Calculated properties

Formula; Symmetry; Case; Functional; Result
K3RhO2; Pnma; -; r2SCAN; atomic volume 22.3 Å³ per atom
YGaO2; P-3m1; -; r2SCAN; atomic volume 16.5 Å³ per atom
NbFe2; Fd-3m; -; r²SCAN+rVV10; atomic volume 13.5 Å³ per atom
BaSrGe4; P-3m1; (01-12) surface; r2SCAN; γ_surf 0.56 J/m2